Computed values

| Compound | Space group | System | Functional | Result |
|---|---|---|---|---|
| Sc5SeO4 | R-3m | - | r2SCAN meta-GGA | ΔEf -2.76 eV atom⁻¹ |
| ordered Cs0.5Rb0.5O | Aem2 | C2 ordering, 50% unlike pairs | HSE06 hybrid DFT | ρ 4.238 g/cm3; ⟨dNN⟩ 2.194 Å |
| Zr3RhFe2Al3 | P-62m | - | MACE-MPA-0 (machine-learned potential) | arithmetic mean of the Voigt and Reuss shear moduli 39.01 GPa; VRH Young's modulus 105.4 GPa; single-crystal elastic constant C11 174.8 GPa; single-crystal elastic constant C12 81.61 GPa; single-crystal elastic constant C13 110.1 GPa; single-crystal elastic constant C33 118.1 GPa |
| Fe3Rh2PtNi2 | Cm | - | PET-OMat-S (machine-learned potential) | arithmetic mean of the Voigt and Reuss shear moduli 73.69 GPa; VRH Young's modulus 187.6 GPa; Poisson's ratio (Hill) 0.273; longitudinal sound velocity vl (polycrystalline) 4.613 km s⁻¹; vt (polycrystal) 2.579 km s⁻¹; θD from elastic constants 364.9 K |